First-principles data

Calculations on Pd$_{5}$HgP in P4/mmm with DFT-LDA yield a DOS within ~0.4 eV of E$_{F}$ of 0.415 states/eV per atom.